compound; system; functional; remark; ε(+1/-1) − E_VBM, Si [eV]; (+1/-1) charge transition level below the CBM of Si [eV]; defect level (+1/-1) above EV of a-SiO2 [eV]; (+1/-1) charge transition level below the CBM of amorphous SiO2 [eV]
interstitial H in the SiO2/Si(110) interface region; 1.5 Å into Si from interface 1, 2 Si bonds at q = +1, 1 Si bonds at q = -1; HSE06; "one site in one model; its depth differs with its charge; this method missed its lab check"; 1.00; 0.12; 4.54; 2.93